Relaxed structures from a DFT study of interstitial Cu at the Zn core of the 30° Shockley partial in ZnSe (F-43m)

They can include metastable forms and reference structures, such as a clean host or a free molecule. Learned potentials proposed many of the starting structures, and made any amorphous part.

The defect in the dipole's cell (CuSe288Zn288, charge +1), relaxed in r2SCAN:
577
Lattice="21.4935 -19.6491 0.9503 20.2659 19.6491 -1.1305 0 0 16.0278" pbc="T T T"
Se 11.015 9.356 -0.526
Zn 27.238 10.274 -0.519
Se 27.237 12.697 -0.483
Se 15.692 6.108 -0.379
Se 22.666 6.136 -0.35
Zn 24.954 6.985 -0.41
Se 17.99 9.383 -0.378
Se 24.939 9.419 -0.429
Zn 13.338 10.158 -0.435
Zn 20.303 10.21 -0.376
Se 13.366 12.641 -0.425
Se 20.315 12.662 -0.354
Zn 15.697 13.453 -0.361
Zn 22.634 13.502 -0.386
Zn 22.718 3.694 -0.268
Zn 18.001 6.924 -0.346
Se 22.665 15.948 -0.318
Zn 18.085 16.757 -0.269
Se 25.255 -0.428 -0.078
Zn 20.607 0.41 -0.086
Zn 13.693 0.387 -0.033
Zn 27.478 0.481 -0.005
Se 16.165 -3.69 0.146
Zn 18.448 -2.864 0.084
Zn 25.413 -2.885 0.138
Se 30.207 -3.655 0.243
Se 13.921 -6.961 0.33
Se 27.861 -6.963 0.254
Zn 30.179 -6.173 0.349
Zn 11.545 -2.863 0.288
Zn 9.292 -6.139 0.542
Se 9.272 -3.727 0.615
Zn 32.559 -2.921 0.581
Se 37.236 -3.726 0.663
Zn 4.726 -2.849 0.748
Se 39.685 -0.43 0.805
Se 4.803 -0.401 0.854
Se 32.754 -0.424 0.876
Zn 37.417 0.418 0.859
Zn 9.39 0.275 1.05
Zn 2.54 0.427 0.952
Se 37.581 2.863 1.062
Zn 5.123 3.669 1.194
Zn 33.084 3.821 1.219
Se 33.067 6.227 1.276
Zn 30.74 0.69 1.423
Se 9.818 2.757 1.367
Zn 7.518 6.881 1.401
Se 30.755 3.049 1.463
Se 12.168 6.034 1.539
Zn 28.404 7.058 1.473
Se 28.406 9.472 1.475
Zn 26.086 13.518 1.535
Zn 12.173 3.523 1.591
Se 26.132 6.163 1.588
Zn 14.481 6.871 1.613
Se 14.497 9.352 1.576
Se 21.467 9.396 1.625
Zn 16.816 10.175 1.623
Zn 23.773 10.235 1.581
Se 16.842 12.643 1.641
Se 23.774 12.673 1.608
Se 16.957 2.848 1.723
Se 23.899 2.858 1.741
Zn 19.248 3.669 1.744
Zn 26.153 3.734 1.664
Se 19.188 6.122 1.663
Zn 21.487 6.949 1.652
Zn 19.167 13.473 1.655
Se 19.211 15.931 1.725
Zn 21.543 16.777 1.7
Se 21.789 -0.421 1.931
Zn 17.145 0.398 1.914
Zn 24.059 0.417 1.914
Se 14.881 -0.427 1.971
Se 28.722 -0.417 1.954
Se 24.249 -16.768 2.107
Zn 19.646 -15.943 2.135
Se 19.629 -3.683 2.096
Se 26.637 -3.684 2.147
Zn 14.972 -2.868 2.138
Zn 21.921 -2.871 2.085
Se 19.702 -13.494 2.209
Se 26.659 -13.508 2.225
Zn 22.029 -12.675 2.19
Se 22.042 -10.217 2.212
Zn 17.417 -9.385 2.25
Zn 24.362 -9.417 2.229
Se 17.385 -6.946 2.229
Se 24.352 -6.95 2.193
Zn 26.668 -6.165 2.244
Zn 19.688 -6.132 2.181
Zn 28.952 -2.914 2.203
Zn 15.129 -12.631 2.296
Se 29.018 -10.272 2.319
Se 15.106 -10.204 2.329
Zn 12.751 -6.13 2.335
Se 12.704 -3.714 2.285
Zn 31.338 -9.47 2.408
Se 31.358 -6.971 2.36
Zn 10.46 -9.374 2.484
Se 10.447 -6.957 2.53
Zn 33.693 -6.197 2.517
Se 33.736 -3.709 2.576
Zn 8.134 -2.821 2.629
Se 5.828 -3.705 2.735
Zn 36.095 -2.906 2.667
Se 36.231 -0.438 2.845
Zn 40.858 0.418 2.819
Se 1.374 -0.414 2.946
Zn 6.014 0.366 2.865
Zn 33.998 0.469 2.902
Se 8.224 -0.463 2.981
Zn 36.481 3.723 3.078
Se 6.262 2.839 3.197
Se 34.15 2.892 3.19
Zn 31.909 7.041 3.299
Zn 8.664 3.493 3.384
Se 8.672 6.026 3.407
Zn 29.548 3.843 3.485
Se 29.589 6.245 3.454
Zn 10.989 6.858 3.518
Se 11.007 9.356 3.471
Zn 27.236 10.275 3.491
Se 27.236 12.697 3.525
Se 13.435 2.794 3.633
Se 15.69 6.099 3.625
Zn 24.952 6.983 3.596
Se 17.99 9.379 3.628
Se 24.938 9.418 3.578
Zn 13.329 10.162 3.567
Zn 20.303 10.208 3.63
Se 13.357 12.645 3.571
Zn 15.689 13.453 3.642
Zn 22.633 13.501 3.621
Se 27.334 2.892 3.669
Zn 15.726 3.632 3.701
Zn 22.719 3.69 3.737
Se 22.665 6.134 3.657
Zn 17.999 6.919 3.659
Se 20.316 12.661 3.653
Se 22.666 15.947 3.691
Zn 18.079 16.757 3.735
Se 20.44 2.854 3.76
Se 11.442 -0.51 3.855
Se 18.327 -0.418 3.935
Se 25.247 -0.427 3.933
Zn 20.603 0.408 3.919
Zn 27.481 0.472 3.925
Zn 13.651 0.321 3.979
Se 20.767 -16.778 4.13
Zn 23.108 -15.951 4.113
Se 16.154 -3.686 4.15
Se 23.117 -3.686 4.1
Zn 18.44 -2.865 4.089
Zn 25.417 -2.885 4.128
Se 23.171 -13.492 4.19
Zn 18.569 -12.663 4.221
Zn 25.506 -12.693 4.222
Se 18.568 -10.217 4.247
Se 25.527 -10.221 4.237
Zn 20.883 -9.403 4.216
Se 20.861 -6.949 4.187
Zn 16.211 -6.123 4.233
Zn 23.169 -6.146 4.189
Se 30.206 -3.637 4.235
Se 16.247 -13.489 4.285
Zn 13.944 -9.383 4.341
Zn 27.857 -9.438 4.304
Se 13.915 -6.957 4.333
Se 27.863 -6.951 4.256
Zn 30.184 -6.147 4.338
Zn 11.562 -2.842 4.327
Se 11.627 -10.191 4.47
Zn 9.287 -6.125 4.553
Se 9.271 -3.719 4.612
Zn 32.558 -2.921 4.576
Se 37.23 -3.727 4.665
Zn 4.726 -2.85 4.758
Se 39.686 -0.431 4.811
Se 4.802 -0.402 4.877
Se 32.763 -0.423 4.865
Zn 37.416 0.416 4.863
Zn 2.539 0.426 4.964
Se 37.58 2.862 5.067
Zn 5.111 3.674 5.185
Zn 33.083 3.806 5.215
Se 33.066 6.216 5.28
Zn 30.741 0.678 5.41
Se 9.898 2.764 5.439
Zn 7.512 6.896 5.375
Se 30.754 3.039 5.464
Se 12.187 6.08 5.541
Zn 28.408 7.044 5.47
Se 28.407 9.461 5.479
Zn 26.091 13.525 5.54
Zn 12.206 3.595 5.588
Se 26.131 6.165 5.595
Zn 14.502 6.89 5.616
Se 14.504 9.366 5.576
Se 21.468 9.398 5.632
Zn 16.822 10.182 5.628
Zn 23.773 10.239 5.587
Se 16.844 12.647 5.644
Se 23.779 12.679 5.615
Se 16.952 2.848 5.727
Se 23.899 2.859 5.749
Zn 19.244 3.668 5.749
Zn 26.153 3.736 5.665
Se 19.186 6.122 5.67
Zn 21.485 6.95 5.658
Zn 19.168 13.475 5.66
Se 19.211 15.931 5.728
Zn 21.54 16.778 5.706
Zn 10.274 0.275 5.766
Se 21.785 -0.421 5.937
Se 28.711 -0.41 5.94
Zn 17.146 0.4 5.926
Zn 24.055 0.418 5.916
Se 14.883 -0.431 5.989
Se 24.243 -16.768 6.114
Zn 19.644 -15.945 6.141
Se 19.625 -3.685 6.1
Se 26.634 -3.682 6.148
Zn 21.917 -2.872 6.086
Se 19.702 -13.495 6.216
Se 26.656 -13.504 6.226
Zn 22.029 -12.676 6.198
Se 22.042 -10.218 6.219
Zn 24.363 -9.418 6.236
Se 24.352 -6.95 6.2
Se 17.384 -6.948 6.233
Zn 26.667 -6.161 6.242
Zn 19.686 -6.133 6.186
Zn 14.981 -2.869 6.157
Zn 28.948 -2.899 6.18
Zn 15.125 -12.635 6.3
Se 29.017 -10.263 6.315
Se 15.103 -10.207 6.334
Zn 17.415 -9.388 6.255
Zn 12.753 -6.145 6.35
Se 12.716 -3.729 6.303
Zn 31.34 -9.467 6.406
Se 31.355 -6.967 6.357
Zn 10.459 -9.381 6.49
Se 10.446 -6.964 6.533
Zn 33.691 -6.197 6.516
Se 33.736 -3.709 6.578
Zn 8.165 -2.854 6.647
Se 5.842 -3.693 6.743
Zn 36.094 -2.907 6.669
Zn 40.854 0.418 6.826
Se 8.213 -0.436 6.906
Se 36.232 -0.44 6.853
Zn 5.981 0.441 6.873
Zn 33.998 0.467 6.875
Se 1.368 -0.414 6.954
Zn 36.479 3.721 7.081
Se 6.274 2.883 7.194
Se 34.149 2.888 7.195
Zn 31.911 7.037 7.301
Zn 8.672 3.612 7.37
Se 8.666 6.097 7.401
Zn 29.55 3.841 7.477
Se 29.59 6.243 7.458
Zn 11.002 6.866 7.53
Se 11.013 9.362 7.473
Zn 27.236 10.275 7.491
Se 27.236 12.698 7.53
Se 13.446 2.826 7.638
Se 15.692 6.108 7.635
Zn 24.952 6.986 7.6
Se 17.99 9.382 7.635
Se 24.938 9.421 7.584
Zn 13.336 10.159 7.572
Zn 20.303 10.209 7.638
Se 13.363 12.641 7.568
Zn 15.695 13.451 7.648
Zn 22.633 13.502 7.628
Se 27.334 2.897 7.674
Zn 15.747 3.644 7.714
Zn 22.718 3.692 7.742
Se 22.665 6.135 7.663
Zn 18.002 6.923 7.668
Se 20.315 12.662 7.659
Se 22.665 15.948 7.696
Zn 18.086 16.757 7.74
Se 20.439 2.855 7.766
Se 11.451 -0.464 7.936
Se 18.332 -0.42 7.943
Se 25.243 -0.424 7.939
Zn 20.606 0.409 7.926
Zn 27.475 0.477 7.897
Zn 13.694 0.386 7.981
Se 20.766 -16.778 8.137
Zn 23.107 -15.951 8.123
Se 23.109 -3.687 8.104
Zn 18.446 -2.866 8.097
Zn 25.405 -2.882 8.116
Se 23.173 -13.492 8.198
Zn 18.567 -12.663 8.226
Zn 25.51 -12.698 8.231
Se 25.528 -10.226 8.244
Zn 20.881 -9.403 8.221
Se 20.859 -6.95 8.193
Zn 16.215 -6.129 8.24
Zn 23.167 -6.147 8.192
Se 16.163 -3.693 8.16
Se 30.196 -3.64 8.227
Se 16.246 -13.491 8.29
Se 18.566 -10.217 8.253
Zn 27.86 -9.455 8.312
Zn 13.945 -9.39 8.349
Se 13.92 -6.965 8.344
Se 27.861 -6.961 8.259
Zn 30.173 -6.151 8.328
Zn 11.545 -2.862 8.302
Se 11.627 -10.195 8.477
Zn 9.291 -6.139 8.556
Se 9.272 -3.727 8.629
Zn 32.54 -2.921 8.559
Se 37.238 -3.729 8.665
Zn 4.726 -2.849 8.762
Se 39.686 -0.431 8.82
Se 4.803 -0.401 8.868
Se 32.749 -0.425 8.852
Zn 37.417 0.416 8.867
Zn 2.54 0.427 8.967
Zn 9.39 0.275 9.064
Se 37.579 2.861 9.073
Zn 5.123 3.668 9.207
Zn 33.085 3.807 9.217
Se 33.068 6.216 9.286
Zn 30.735 0.685 9.404
Se 9.818 2.757 9.38
Zn 7.518 6.878 9.413
Se 30.753 3.043 9.468
Se 12.168 6.036 9.549
Zn 28.406 7.056 9.466
Se 28.407 9.47 9.482
Zn 26.086 13.518 9.548
Zn 12.173 3.524 9.604
Se 26.131 6.171 9.6
Zn 14.481 6.871 9.625
Se 14.496 9.353 9.585
Se 21.467 9.396 9.639
Zn 16.816 10.174 9.636
Zn 23.773 10.235 9.595
Se 23.774 12.674 9.622
Se 16.957 2.848 9.737
Zn 26.15 3.743 9.664
Se 19.188 6.122 9.677
Zn 21.487 6.95 9.665
Se 16.842 12.643 9.652
Zn 19.168 13.473 9.668
Se 19.211 15.931 9.737
Zn 21.543 16.776 9.713
Se 23.898 2.862 9.755
Zn 19.248 3.669 9.758
Se 21.786 -0.42 9.947
Se 28.706 -0.406 9.934
Zn 17.146 0.398 9.929
Zn 24.055 0.422 9.921
Se 14.882 -0.427 9.986
Se 24.249 -16.768 10.121
Zn 19.644 -15.945 10.148
Se 19.628 -3.684 10.11
Se 26.613 -3.687 10.146
Zn 21.919 -2.87 10.094
Zn 28.905 -2.891 10.133
Se 19.701 -13.495 10.222
Se 26.659 -13.509 10.239
Zn 22.027 -12.677 10.203
Se 22.04 -10.218 10.225
Zn 24.36 -9.42 10.24
Se 24.351 -6.952 10.206
Se 17.385 -6.947 10.243
Zn 26.665 -6.167 10.235
Zn 19.687 -6.132 10.193
Zn 14.973 -2.868 10.152
Zn 15.128 -12.635 10.305
Se 29.018 -10.273 10.331
Se 15.105 -10.208 10.342
Zn 17.416 -9.387 10.262
Se 31.363 -6.975 10.349
Zn 12.751 -6.13 10.348
Se 12.705 -3.714 10.299
Zn 31.342 -9.484 10.409
Zn 10.46 -9.374 10.494
Se 10.447 -6.957 10.543
Zn 33.708 -6.223 10.519
Se 33.759 -3.725 10.544
Zn 8.134 -2.821 10.642
Se 5.827 -3.705 10.749
Zn 36.123 -2.906 10.673
Zn 40.858 0.418 10.833
Zn 34 0.469 10.819
Se 36.228 -0.439 10.861
Zn 6.014 0.366 10.879
Se 8.224 -0.462 10.994
Se 1.373 -0.414 10.961
Zn 36.484 3.722 11.086
Se 6.262 2.839 11.211
Se 34.149 2.882 11.199
Zn 31.916 7.046 11.303
Zn 8.664 3.491 11.397
Se 8.672 6.025 11.421
Zn 29.538 3.871 11.458
Se 29.589 6.267 11.458
Zn 10.989 6.853 11.53
Se 11.006 9.353 11.481
Zn 27.237 10.274 11.5
Se 27.237 12.696 11.537
Se 13.435 2.796 11.646
Se 15.689 6.101 11.639
Zn 24.954 6.985 11.609
Se 17.989 9.38 11.642
Se 24.939 9.419 11.592
Zn 13.332 10.153 11.58
Zn 20.302 10.208 11.645
Se 13.362 12.64 11.582
Zn 22.633 13.501 11.635
Se 27.335 2.909 11.677
Zn 15.726 3.634 11.714
Zn 22.718 3.694 11.749
Se 22.666 6.136 11.671
Zn 17.998 6.919 11.673
Se 20.315 12.661 11.667
Zn 15.698 13.449 11.655
Se 22.666 15.947 11.706
Zn 18.085 16.758 11.749
Se 20.44 2.855 11.775
Se 11.442 -0.509 11.869
Se 25.25 -0.418 11.947
Zn 20.604 0.409 11.935
Zn 27.473 0.494 11.878
Se 18.328 -0.417 11.951
Zn 13.651 0.322 11.992
Se 20.766 -16.779 12.143
Zn 23.107 -15.953 12.127
Se 23.115 -3.684 12.113
Zn 18.442 -2.863 12.104
Zn 25.408 -2.873 12.122
Se 23.169 -13.493 12.204
Zn 18.57 -12.663 12.233
Zn 25.504 -12.699 12.236
Zn 20.883 -9.402 12.229
Se 20.862 -6.948 12.2
Zn 16.213 -6.122 12.246
Zn 23.169 -6.146 12.2
Se 16.156 -3.684 12.164
Se 30.161 -3.707 12.198
Se 16.247 -13.49 12.297
Se 18.568 -10.217 12.26
Se 25.52 -10.227 12.251
Zn 27.849 -9.46 12.317
Se 13.917 -6.955 12.346
Se 27.846 -6.962 12.271
Zn 11.563 -2.841 12.34
Zn 13.946 -9.38 12.353
Zn 30.198 -6.361 12.375
Se 11.629 -10.187 12.481
Zn 9.287 -6.125 12.566
Se 9.271 -3.719 12.626
Zn 32.668 -3.072 12.568
Se 37.235 -3.728 12.679
Zn 4.726 -2.851 12.772
Se 39.68 -0.429 12.825
Se 4.802 -0.403 12.891
Se 32.78 -0.373 12.898
Zn 37.413 0.426 12.878
Cu 30.704 -1.558 13.008
Zn 2.54 0.425 12.978
Se 37.578 2.868 13.082
Zn 5.111 3.672 13.2
Zn 33.119 3.836 13.221
Se 33.078 6.24 13.291
Zn 7.511 6.89 13.39
Zn 30.749 0.874 13.464
Se 9.898 2.764 13.453
Se 30.754 3.178 13.487
Zn 28.407 7.052 13.481
Se 28.407 9.467 13.491
Zn 12.206 3.595 13.602
Se 12.186 6.08 13.556
Se 26.134 6.165 13.61
Zn 14.501 6.89 13.631
Se 14.502 9.366 13.593
Se 21.468 9.398 13.646
Zn 16.822 10.181 13.642
Zn 23.774 10.238 13.602
Se 23.779 12.679 13.63
Zn 26.093 13.524 13.553
Se 16.952 2.849 13.741
Zn 26.152 3.737 13.679
Se 19.186 6.123 13.684
Zn 21.486 6.951 13.673
Se 16.843 12.648 13.66
Zn 19.169 13.475 13.675
Se 19.21 15.932 13.745
Zn 21.54 16.778 13.72
Zn 10.274 0.275 13.78
Se 23.9 2.863 13.764
Zn 19.244 3.67 13.763
Se 28.721 -0.376 13.935
Zn 17.146 0.401 13.941
Zn 24.059 0.425 13.931
Se 14.884 -0.43 14.003
Se 21.791 -0.418 13.953
Se 24.243 -16.769 14.128
Se 19.63 -3.681 14.115
Zn 21.922 -2.869 14.104
Zn 19.647 -15.943 14.155
Se 19.702 -13.493 14.23
Se 26.654 -13.506 14.24
Zn 22.029 -12.676 14.212
Se 22.04 -10.218 14.233
Se 24.349 -6.952 14.214
Se 17.387 -6.943 14.247
Zn 19.689 -6.13 14.2
Se 26.608 -3.688 14.163
Zn 14.982 -2.868 14.17
Zn 15.139 -12.621 14.312
Se 29.016 -10.267 14.331
Se 15.109 -10.196 14.347
Zn 17.421 -9.382 14.268
Zn 24.361 -9.421 14.252
Zn 26.664 -6.178 14.273
Se 12.716 -3.727 14.317
Zn 28.911 -3.018 14.263
Zn 31.347 -9.502 14.434
Se 31.375 -6.993 14.405
Zn 12.754 -6.143 14.363
Zn 10.46 -9.378 14.502
Se 10.447 -6.961 14.546
Zn 33.719 -6.222 14.541
Se 33.756 -3.726 14.619
Zn 8.165 -2.854 14.661
Zn 36.118 -2.903 14.689
Se 5.843 -3.695 14.756
Zn 40.853 0.419 14.839
Se 8.213 -0.436 14.92
Se 36.222 -0.433 14.865
Zn 5.981 0.44 14.887
Se 1.367 -0.414 14.968
Zn 34.008 0.502 14.997
Zn 36.492 3.732 15.101
Se 6.274 2.882 15.208
Se 34.15 2.917 15.216
Zn 31.915 7.046 15.318
Zn 8.672 3.611 15.384
Se 8.666 6.095 15.416
Zn 29.533 3.88 15.54
Se 29.586 6.272 15.482
Zn 11.003 6.861 15.549
Se 13.446 2.827 15.652
Se 27.338 2.887 15.689
Zn 15.746 3.645 15.728
Se 20.439 2.855 15.78
Se 11.451 -0.464 15.95
Se 18.334 -0.418 15.956
Zn 23.108 -15.951 16.137
Se 23.116 -3.685 16.122
Se 20.766 -16.777 16.151
Se 23.173 -13.492 16.212
Zn 18.572 -12.659 16.242
Zn 25.51 -12.699 16.246
Zn 20.883 -9.401 16.237
Se 20.861 -6.947 16.207
Zn 23.169 -6.146 16.212
Se 16.249 -13.482 16.306
Se 18.569 -10.213 16.268
Se 25.528 -10.226 16.26
Zn 27.86 -9.458 16.331
Zn 16.216 -6.127 16.254
Zn 13.947 -9.385 16.363
Se 11.628 -10.187 16.491
